At the r²SCAN+rVV10 level, Rb2MnPu2Se6 (C2/m) shows a volume of 31.4 Å³/atom.

According to HSE, CaTiTeO6 (P-31c) has a calculated band gap of 4.42 eV.